aphthitalite (K3NaS2O8), (10-10) biaxial strain, ε = -1.2% by optB88-vdW -> strain energy 1.220 meV/atom, average of the two in-plane principal stresses (tension taken as positive) -1.212 GPa